{"formula": "ZnSiSb2", "sg": "R3m", "case": "Al substituting for Si, 1 in 13", "xc": "r²SCAN", "remark": "doubtful: it includes the strain energy of another functional's geometry", "substitution energy [eV]": -1.0}
{"formula": "Ni3Cl5Br", "sg": "Cm", "xc": "DFT-LDA", "computed band gap [eV]": 0.5}
{"formula": "CdAg2", "sg": "Immm", "case": "(001) surface plane, 4.5 Å film", "xc": "SevenNet-l3i5 (machine-learned potential)", "surface energy [J/m2]": 0.9}
{"formula": "WMoSi4", "sg": "Cmmm", "case": "(100) surface, 11.4 Å film", "xc": "GGA-PBE", "mean distance to the nearest neighbour [Å]": 2.555, "distance between the film's outermost nuclei [Å]": 9.148, "shortest distance between two atoms [Å]": 2.517}
{"formula": "Ge2SeTe", "sg": "Pmc21", "case": "sheet, 3 layers", "xc": "r2SCAN+rVV10", "remark": "doubtful: the cells may differ in a second way, such as a distortion that only some of them made, so their differences needn't come from the stated change", "computed band gap [eV]": 0.4}
{"formula": "Fe2RhCo", "sg": "P4/mmm", "xc": "GGA-PBEsol", "lattice constant a [Å]": 2.885, "lattice constant c [Å]": 5.816, "density [g/cm³]": 9.381, "mean distance to the nearest neighbour [Å]": 2.477, "shortest distance between two atoms [Å]": 2.447}
{"formula": "Ga2Al3P5", "sg": "Cm", "case": "neutral P vacancy (site 4 of 5), 30-atom cell, from the pure elements", "xc": "GGA-PBEsol", "defect formation energy [eV]": 4.0}
{"formula": "HfPtS4", "sg": "P2/m", "case": "sheet, 1 layer", "xc": "PBE+D3(BJ)", "remark": "doubtful: the cell's symmetry or starting geometry may have kept it from a lower structure", "cleavage energy [J/m2]": 0.4}
{"formula": "Ge3Si3N8", "sg": "P-6", "case": "neutral antisite N on the Ge sublattice, 28-atom cell", "xc": "GGA-PBEsol", "computed gap between filled and empty levels [eV]": 0.131}
{"formula": "Ag4BrClI2", "sg": "I4mm", "xc": "MACE-MPA-0+D3(BJ) (machine-learned potential)", "remark": "doubtful: it relaxed to a cell whose proportions differ from the given one's by over 8%", "shear modulus (Hill average) [GPa]": 5.33, "Young's modulus (Hill average) [GPa]": 14.24, "highest zone-centre vibration of the computed cell [cm⁻¹]": 180.4, "energy of mixing from Ag2ClI and Ag2BrI in the P4mm structure [meV/atom]": 4.798, "Poisson's ratio (Hill average)": 0.336}
{"formula": "GaBAs2", "sg": "R3m", "xc": "SevenNet-0 (machine-learned potential)", "volume [Å³/atom]": 18}
{"formula": "AuCsO", "sg": "Cmcm", "case": "(100) surface plane, 5.8 Å film", "xc": "HSE06@PBE", "electron affinity [eV]": 1.1}
{"formula": "zinc-blende HgSe", "case": "(110) surface plane, 19.9 Å film", "xc": "PBE+D3(BJ)", "electron affinity [eV]": 5.2}
{"formula": "RhPtCu6", "sg": "P-6m2", "case": "neutral Rh-on-Cu antisite (site 1 of 2), 24-atom cell, from the pure elements", "xc": "GGA-PBEsol", "defect formation energy [eV]": 0.5}
{"formula": "Mo5B2Si T2 phase", "case": "substitutional Cr impurity at the Mo site (4-fold site), 10% Cr", "xc": "GGA-PBEsol", "density of states within about 0.4 eV of the Fermi level [states/eV per atom]": 0.662}
{"formula": "BN", "sg": "F-43m", "case": "(110) surface, 12.7 Å film", "xc": "rSCAN", "computed band gap [eV]": 3.1, "measured": "bulk BN (cubic, F-43m): band gap 6.5 eV"}